First-principles data

AgH6IrK2 (P-3m1, No. 164)
functional: PBEsol
remark: doubtful
harmonic average of the effective mass of holes over crystal directions: 1.892 m0

AgScSe2 (P2/m, No. 10)
functional: TASK
harmonic average of the effective mass of holes over crystal directions: 0.357 m0

CaO4Zn3 (R-3m, No. 166)
functional: PBEsol
remark: doubtful
harmonic average of the effective mass of holes over crystal directions: 0.868 m0

GaAl4Sb5 (I-4m2)
functional: mBJ
harmonic average of the effective mass of holes over crystal directions: 0.261 m0

AlPS4 (I-4, No. 82)
functional: r2SCAN+rVV10
remark: doubtful
harmonic average of the effective mass of holes over crystal directions: 0.932 m0

AlAs2Ga2P (I-4m2, No. 119)
functional: PBEsol
harmonic average of the effective mass of holes over crystal directions: 0.172 m0
isotropic shear modulus μ (Hill approximation): 44.58 GPa
Hill Young's modulus E_H: 111.6 GPa
elastic tensor component C11: 143.1 GPa
elastic tensor component C12: 27.58 GPa

MgZnSiO4 (Cmc21)
functional: r2SCAN
harmonic average of the effective mass of holes over crystal directions: 1.418 m0
frequency of the highest optical mode at Γ in the computed cell: 854.0 cm⁻¹

GaO6PSr2 (Fm-3m, No. 225)
functional: AM05
harmonic average of the effective mass of holes over crystal directions: 0.965 m0

Al7As3P4 (R3, No. 146)
functional: BEEF-vdW
harmonic average of the effective mass of holes over crystal directions: 0.320 m0

CdSTe4Zn4 (I-4, No. 82)
functional: r2SCAN
harmonic average of the effective mass of holes over crystal directions: 0.275 m0

HgAl2Se2 (R-3m)
functional: LDA
remark: doubtful: it relaxed to a cell whose proportions differ from the given one's by over 8%
harmonic average of the effective mass of holes over crystal directions: 0.296 m0

BaSrZn2O4 (Pmn21)
functional: PBEsol
remark: doubtful
harmonic average of the effective mass of holes over crystal directions: 1.235 m0

YGaAlN3 (P63mc)
functional: PBEsol
harmonic average of the effective mass of holes over crystal directions: 1.176 m0
isotropic shear modulus μ (Hill approximation): 37.41 GPa
Hill Young's modulus E_H: 103.6 GPa
elastic tensor component C11: 235.9 GPa
elastic tensor component C12: 94.42 GPa

VBiO5 (C2/c)
functional: LDA+U
remark: doubtful
harmonic average of the effective mass of holes over crystal directions: 3.516 m0

MgPbS3Se3Sn4 (P2/m, No. 10)
functional: vdW-DF2
harmonic average of the effective mass of holes over crystal directions: 0.176 m0
frequency of the highest optical mode at Γ in the computed cell: 214.4 cm⁻¹

H6LaNaOs (F-43m, No. 216)
functional: HLE16
remark: doubtful
harmonic average of the effective mass of holes over crystal directions: 3.018 m0

SbScSe2Te (Cm, No. 8)
functional: rVV10
harmonic average of the effective mass of holes over crystal directions: 0.333 m0
isotropic shear modulus μ (Hill approximation): 19.71 GPa
Hill Young's modulus E_H: 49.45 GPa
Poisson's ratio (Voigt–Reuss–Hill average): 0.255

C3Si2Zr (Imm2, No. 44)
functional: r2SCAN
harmonic average of the effective mass of holes over crystal directions: 0.812 m0

KGaS3 (Cmc21)
functional: LDA
harmonic average of the effective mass of holes over crystal directions: 0.500 m0

AuFRaS (P4/nmm, No. 129)
functional: r2SCAN
harmonic average of the effective mass of holes over crystal directions: 0.693 m0

Mg2CdZn3Te6 (P3m1)
functional: HLE17
harmonic average of the effective mass of holes over crystal directions: 0.483 m0

CsF4K2Tl (Cm, No. 8)
functional: r2SCAN+D3(BJ)-ATM
harmonic average of the effective mass of holes over crystal directions: 0.846 m0
frequency of the highest optical mode at Γ in the computed cell: 243.2 cm⁻¹
mixing energy relative to Cs3TlF4 and K3TlF4 in the R3m structure: 40.54 meV/atom

As4Ga5In2P3 (R3m, No. 160)
functional: PBEsol
harmonic average of the effective mass of holes over crystal directions: 0.094 m0

half-Heusler CoSnV (F-43m, No. 216)
functional: PBEsol
remark: doubtful
harmonic average of the effective mass of holes over crystal directions: 1.532 m0